Calculated properties

Formula; Symmetry; Theory; Hole self-trapping energy [eV]; STH level depth [eV]
PbGaF5; #19; r2SCAN+rVV10; 1.13; 3.03
tin niobate (SnNb2O6); #146; r2SCAN+rVV10; 0.55; 1.40
periclase (magnesia); -; r2SCAN; 0.33; 1.12
rubidium tetrabromozincate (Rb2ZnBr4); #11; r2SCAN; 0.76; 2.27